At the DFT-r2SCAN level, a Ga atom (bonded to 4 O at 1.84 to 1.88 Å) in amorphous InGaZnO4 of low density (5.53 g/cm³) (defect-free, quenched sample 3) (remark: such values missed their lab check; a learned potential made the glass) shows a quadrupole coupling C_Q of ⁷¹Ga of 12.0 MHz and a field-gradient asymmetry η of 0.75.